First-principles data

We ran GGA-PBEsol on tetragonal Ga₂AlN₃ [#119] (ε_biax = -1.5% in the (110) plane) and found that its average volume per atom is 10.9 Å³/atom.